Simulation summary

We ran DFT-LDA on Y2Mg3As4 (P-43m) and found that its directional harmonic mean hole mass ⟨1/mh*⟩⁻¹ is 0.444 mₑ.